Computed values

We ran r2SCAN+U on CoVO3 (P-1) and found that its volume is 10.1 Å³/atom.

We ran r2SCAN+rVV10 on Mg$_4$Te$_3$S (Pmm2) and found that its volume is 30.3 Å³/atom.